First-principles data

| crystal | space group | theory | ΔEf [eV/atom] | measured |
|---|---|---|---|---|
| ReRuP | Pnma | r2SCAN meta-GGA | -0.34 | - |
| Mg2Ti3N2 | P-3m1 | r2SCAN meta-GGA | -1.13 | - |
| antifluorite Li2Te | Fm-3m | optB86b-vdW | -1.06 | formation enthalpy -85 kcal/mol (298 K) |
| ordered CdTe0.5Se0.25S0.25 | I-4 | HSE06+D3 | -0.58 | - |
| ordered Hg0.25Zn0.75Be2Se3 | Cm | r2SCANh | -0.85 | - |
| Pb15TcO16 | I4mm | r2SCAN meta-GGA | -1.20 | - |
| CaPrGe3 | Cmcm | r2SCAN meta-GGA | -0.70 | - |
| Ta4VSb11O32 | P1 | r2SCAN meta-GGA | -2.02 | - |